Computed values

Formula  Functional  Remark  Result
interstitial H$_{2}$ molecule in 2:1:2 amorphous In-Ga-Zn oxide (ratio In:Ga:Zn)  HISS  a learned potential made the glass; not checked against measurements  standard deviation σ over sites neighbouring voids of the smallest single-jump energy barrier for H$_{2}$ to form a metal–hydrogen bond and an OH group in the 0 charge state 0.07 eV; standard deviation of the lowest single-hop H$_{2}$ migration barrier over void-adjacent sites in charge state 0 0.31 eV
an interstitial H2 molecule in amorphous In-Ga-Zn oxide (In:Ga:Zn = 2:3:1)  DD-PBE0  a learned potential made the glass; not checked against measurements  standard deviation σ over sites neighbouring voids of the smallest single-jump energy barrier for H$_{2}$ to form a metal–hydrogen bond and an OH group in the 0 charge state 0.26 eV; standard deviation of the lowest single-hop H$_{2}$ migration barrier over void-adjacent sites in charge state 0 0.46 eV
single H$_{2}$ molecule in an interstitial position in amorphous 1:5 In-Zn oxide  DD-PBE0  a learned potential made the glass; not checked against measurements  standard deviation σ over sites neighbouring voids of the smallest single-jump energy barrier for H$_{2}$ to form a metal–hydrogen bond and an OH group in the 0 charge state 0.22 eV; standard deviation of the lowest single-hop H$_{2}$ migration barrier over void-adjacent sites in charge state 0 0.15 eV
an interstitial H2 molecule in amorphous In-Ga-Zn oxide (In:Ga:Zn = 2:2:1)  HSE06 (relaxed in HSE06)  a learned potential made the glass; not checked against measurements  standard deviation of the lowest single-hop H$_{2}$ migration barrier over void-adjacent sites in charge state 0 0.26 eV; standard deviation σ over sites neighbouring voids of the smallest single-jump energy barrier for H$_{2}$ to form a metal–hydrogen bond and an OH group in the 0 charge state 0.30 eV
an interstitial H2 molecule in amorphous InGaZnO4 of low density (5.53 g/cm³)  HISS  a learned potential made the glass; not checked against measurements  standard deviation of the lowest single-hop H$_{2}$ migration barrier over void-adjacent sites in charge state 0 0.30 eV; standard deviation σ over sites neighbouring voids of the smallest single-jump energy barrier for H$_{2}$ to form a metal–hydrogen bond and an OH group in the 0 charge state 0.23 eV
interstitial H$_{2}$ molecule in 10:1:1 amorphous In-Ga-Zn oxide (ratio In:Ga:Zn)  hybrid DFT (HSE06)  a learned potential made the glass; not checked against measurements  standard deviation σ over sites neighbouring voids of the smallest single-jump energy barrier for H$_{2}$ to form a metal–hydrogen bond and an OH group in the 0 charge state 0.18 eV; standard deviation of the lowest single-hop H$_{2}$ migration barrier over void-adjacent sites in charge state 0 0.23 eV